DFT results

The Be<sub>Al</sub> defect in cubic aluminium arsenide was studied in hybrid DFT (HSE06), where its nearest-neighbour Be–As distance, charge state -1 equals 2.31 angstrom and its off-center displacement of Be (charge state -1) equals 0.04 angstrom.